| Crystal | Symmetry | Functional | Remark | Net magnetic moment [μB/atom] |
|---|---|---|---|---|
| RaRh2 | P4332 | DFT (r2SCAN) | - | 0.00 |
| Y3Co4Ge2Si2 | I4/mmm | DFT (r2SCAN) | - | 0.05 |
| Ba2MgBi2 | Ibam | r²SCAN+rVV10 | - | 0.00 |
| CsCdPO4 | I-4 | r²SCAN+rVV10 | - | 0.00 |
| Rb2Al2As2O7 | R-3m | DFT (r2SCAN) | - | 0.00 |
| K2HfF6 | C2/c | DFT (r2SCAN) | - | 0.00 |
| ThCu2 | P6/mmm | DFT (r2SCAN) | - | 0.00 |
| Ge2As2S | Cc | r²SCAN+rVV10 | - | 0.00 |
| YThV2Si2 | P4mm | DFT (r2SCAN) | - | 0.00 |
| WOsB4 | P-6m2 | DFT (r2SCAN) | - | 0.00 |
| KNaMg2Cl6 | R3 | r²SCAN+rVV10 | - | 0.00 |
| SrAlSiN3 | Cc | r²SCAN+rVV10 | - | 0.00 |
| K2MgCl4 | I4/mmm | DFT (r2SCAN) | - | 0.00 |
| BaLu2NiO5 | P4/mbm | DFT (r2SCAN) | - | 0.00 |
| Ba3BiO | Pm-3m | DFT-PBE | - | 0.00 |
| Zr6Au2O | I4/mmm | DFT (r2SCAN) | - | 0.00 |
| LiIr | P-6m2 | DFT-PBE | - | 0.00 |
| Y2ScNi2 | R-3 | DFT (r2SCAN) | - | 0.00 |
| Rh2In2Sn | P-3m1 | DFT (r2SCAN) | - | 0.00 |
| BaAuBi | F-43m | DFT-PBE | - | 0.00 |
| LiPt3B | P-62m | DFT (r2SCAN) | - | 0.00 |
| Tb2Cu2Te | P-6m2 | DFT (r2SCAN) | 4f moments left out | 0.00 |
| Zr2Si2AsTe | P4/nmm | DFT (r2SCAN) | - | 0.00 |
| KNdTi2O6 | Amm2 | DFT (r2SCAN) | 4f moments left out | 0.00 |